Calculated properties

Calculations on F12NiP2 in P-1, no. 2 with r²SCAN+U+rVV10 yield a magnetization of 0.14 T.
Calculations on LaO6PtSb in P312, no. 149 with DFT (r2SCAN) yield a mh (∥ ab) of 3.6 mₑ and a m*h,∥c of 3.0 mₑ.
Calculations on Ca2In3Sn3 in Pmmm, no. 47 with DFT (r2SCAN) yield a R(450 nm) of 77 %, a R(550 nm) of 78 %, a R(633 nm) of 80 % and a R(650 nm) of 80 %.
With r²SCAN+rVV10, we obtain for Br8InK3Tl4 in R-3m, no. 166 an average electron effective mass of 0.52 mₑ.